Calculated properties

Crystal	System	Method	Remark	Result
an O vacancy with added H and F near the interface of amorphous HfO2 on amorphous InGa3Zn2O8	0.7 Å into the amorphous InGa3Zn2O8 from interface 1	HSE06 hybrid DFT	one site in one model; includes a wider rearrangement of the stack; the passivant doesn't stay bonded at the defect; not checked against measurements	binding energy (positive if bound) relative to a free H atom and a free F atom (charge +1 before and after) 6.67 eV
V_O+H+F near the interface of amorphous Al2O3 on amorphous InGaZnO4	0.4 Å into the amorphous Al2O3 from interface 2	r2SCAN meta-GGA	one site in one model; includes a wider rearrangement of the stack; not checked against measurements	binding energy (positive if bound) relative to a free H atom and a free F atom (charge +1 before and after) 8.83 eV; binding energy (positive if bound) relative to a free H atom and a free F atom (charge 0 before and after) 8.93 eV
V_O+H+F near the interface of amorphous HfO2 on amorphous In2O3	0.0 Å into the amorphous HfO2 from interface 1	r2SCAN meta-GGA	one site in one model; a lower structure may be missing; not checked against measurements	binding energy (positive if bound) relative to a free H atom and a free F atom (charge +2 before and after) 8.89 eV; binding energy (positive if bound) relative to a free H atom and a free F atom (Fermi level at the VBM of amorphous In2O3) 8.89 eV; binding energy (positive if bound) relative to a free H atom and a free F atom (Fermi level at mid-gap of amorphous In2O3) 8.89 eV; binding energy (positive if bound) relative to a free H atom and a free F atom (Fermi level at the CBM of amorphous In2O3) 8.89 eV
an O vacancy with added H and F near the interface of amorphous Al2O3 on amorphous InGaZn4O7	0.1 Å into the amorphous Al2O3 from interface 1	HISS	one site in one model; a nearby site is lower; a lower state of another sort isn't counted; a lower structure may be missing; not checked against measurements	binding energy (positive if bound) relative to a free H atom and a free F atom (charge +2 before and after) 8.91 eV; binding energy (positive if bound) relative to a free H atom and a free F atom (Fermi level at the VBM of amorphous InGaZn4O7) 8.91 eV; binding energy (positive if bound) relative to a free H atom and a free F atom (Fermi level at mid-gap of amorphous InGaZn4O7) 8.91 eV
V_O+H+F near the interface of amorphous SiO2 on amorphous InGaZnO4	1.3 Å into the amorphous InGaZnO4 from interface 1	HISS	one site in one model; a lower structure may be missing; not checked against measurements	binding energy (positive if bound) relative to a free H atom and a free F atom (charge +2 before and after) 8.09 eV; binding energy (positive if bound) relative to a free H atom and a free F atom (Fermi level at the VBM of amorphous InGaZnO4) 8.09 eV; binding energy (positive if bound) relative to a free H atom and a free F atom (Fermi level at mid-gap of amorphous InGaZnO4) 8.09 eV